DFT results

rock-salt strontium telluride (Fm3̄m, cubic), Sb dopant on a Te site | r²SCAN+rVV10 with HSE06 band edges | zero-phonon line (ZPL) for electron capture at q = 0: 1.53 eV | relaxation energy for electron capture in charge state 0: 0.35 eV | average phonon energy ⟨ħω⟩ for electron trapping at a defect of charge 0: 16 meV | lower limit on the Huang–Rhys factor for electron capture by a center of charge 0: 21.7 | classical barrier height Eb for radiationless electron capture at defect charge 0: 0.98 eV | PL peak position for radiative electron capture by the 0 charge state: 1.18 eV